wurtzite gallium nitride, complex of a cadmium atom occupying a gallium lattice site and a boron atom occupying a gallium lattice site, charge 0, spin 1/2, about C1 symmetry, nucleus: Ga with 4 N at 1.93 to 2.03 Å, 2.03 Å from the atom with the most spin; DD-PBE0 on HSE06 geometries; ⁶⁹Ga quadrupolar coupling constant C$_{Q}$ 21.5 MHz; atomic spin population (Voronoi partitioning) -0.006 electrons
beta-Ga2O3 in C2/m, Be on Ga's site next to F on O's site, charge +1, spin 1/2, on the Ga site with 4 O at a mean 1.84 Å and the O site with 3 Ga at a mean 1.91 Å, about C1 symmetry, nucleus: Ga with 4 O at 1.83 to 1.87 Å, 3.25 Å from the atom with the most spin; DD-PBE0 on HSE06 geometries; ⁶⁹Ga quadrupolar coupling constant C$_{Q}$ 20.4 MHz; atomic spin population (Voronoi partitioning) -0.002 electrons